DFT results

## SrAsFeMnO6 (R3)
PET-OMat-S (machine-learned potential) results
mean atomic volume: 12.3 Å^3/atom

## Mg2Zn2S3Se (P3m1)
GGA-PBE results
mean atomic volume: 22.5 Å^3/atom

## Fe4RhCo3 (P4/mmm), -2.4% biaxial strain in the (001) plane
MACE-MPA-0 (machine-learned potential) results
mean atomic volume: 12.0 Å^3/atom

## PbCdSeTe (R3m)
PET-OMat-S (machine-learned potential) results
mean atomic volume: 29.3 Å^3/atom